Q: What does harmonic transition-state theory on optB88-vdW//rev-vdW-DF2 give for the elementary step CCHCHCHCO* + * → CHCHCHC* + CO* on Ir(100) (remark: the same calculation in rev-vdW-DF2 missed its lab check on barriers)?
A: The log10(k1/s⁻¹), forward step, T = 200 °C is 10.2, the log10(k1/s⁻¹), forward step, T = 300 °C is 10.7, the log10(k1/s⁻¹), forward step, T = 400 °C is 11.1 and the log10(k_rev/s⁻¹) at 300 °C, per site at unit coverages is 0.9.